DFT (r2SCAN) predicts that Pt_Ti in rutile (titanium dioxide) has a Bader charge of the Pt atom in charge state +2 of 2.02 e, a Bader charge of the Pt atom in charge state +1 of 1.91 e, a Bader charge of the Pt atom in charge state 0 of 1.75 e, a Bader charge of the Pt atom in charge state -1 of 1.58 e and a Bader charge of the Pt atom in charge state -2 of 1.44 e.